Formula & Symmetry & Functional & Net magnetic moment [μB/atom] \\
\hline
La12Ru2Cu2Ag3 & Immm & r2SCAN meta-GGA & 0.0 \\
La2MnN3 & Immm & HSE06 hybrid DFT & 0.0 \\
Co2F7 & Cm & r2SCAN meta-GGA & 0.1 \\
Mg1 O6 Pb2 Te1 & #225 & DFT (PBE) & 0.0 \\
β-TiPt & - & DFT (PBE) & 0.0 \\
Li$_3$Ni$_3$ReO$_8$ (lithium nickel rhenium oxide) & #166 & r²SCAN+U & 0.0 \\
NaLaTc2O6 & R32 & HSE06 hybrid DFT & 0.0 \\
In$_2$ZrBr$_6$ (indium zirconium bromide) & #14 & r²SCAN+rVV10 & 0.0 \\